Calculated properties

## Li2CaPbCl6 (space group R3), neutral Pb-on-Li antisite (site 2 of 2), 30-atom cell
DD-PBE0 results
calculated widest DOS gap near the Fermi level EF: 2.647 eV
calculated energy separation between the highest filled and lowest empty states: 2.498 eV
total magnetization of the cell: 1 Bohr magnetons
maximum site-projected spin moment: 0.265 Bohr magnetons

## Ga6P4AsSb (space group Pm), neutral Sb-on-P antisite (site 1 of 4), 24-atom cell
DD-RSH-CAM results
calculated widest DOS gap near the Fermi level EF: 1.020 eV
calculated energy separation between the highest filled and lowest empty states: 1.020 eV

## Cs2Rb2Na4SeS3 (space group I4mm)
MACE-MPA-0 (machine-learned potential) results
mean atomic volume: 30.8 Å³ per atom

## aluminium (space group Immm), substitutional Nb atom (Nb_Al), site fraction 1/48
r2SCAN results
density of states N(E) averaged over approximately EF ± 0.4 eV: 0.397 states/eV per atom